Computed values

* HgSnSTe [No. 119]: HSE06 computed band gap 0.00 eV
* Ti2Ni2Au [P4/mbm]: OFR2 computed band gap 0.00 eV
* PdAgB₂F₈ [No. 164]: r2SCAN computed band gap 0.00 eV
* LuNbSe₄ [No. 15], under biaxial strain of -0.5% in the (001) plane: r2SCAN (remark: doubtful: the gap is so narrow that the bands may be crossed or inverted) computed band gap 0.03 eV